Formula; Symmetry; Method; Energy of formation [eV per atom]
Cu3VSe4; No. 215; r2SCAN+rVV10; -0.55
KAsClF3; No. 61; DFT (r2SCAN); -2.28
Ba6Y2Ga4O15; P2/c; hybrid DFT (HSE06); -2.72
TaTe2; No. 194; DFT (LDA); -0.33
Mg3CdS4; No. 166; r2SCAN+rVV10; -1.45
ZnTi4N3; P63/mmc; r2SCANh; -1.56
Ca2Zn(PO4)2; No. 12; DFT (r2SCAN); -2.76
LiGe; I41/a; r2SCAN+rVV10; -0.30
ThTa2O7; No. 63; DFT (r2SCAN); -3.33
TiVCu; P4/nmm; DFT (r2SCAN); -0.10
TcAl2; No. 70; DFT (r2SCAN); -0.47
Nd3MoO7; No. 19; hybrid DFT (HSE06); -3.06
Ca5Al5Sn; No. 187; DFT (r2SCAN); -0.43
Mg3Hg2Se5; No. 119; r2SCAN+rVV10; -0.95
BeGa2S4; I-42m; DFT (r2SCAN); -0.95
Ba6Nb5S17; P1; DFT (r2SCAN); -1.73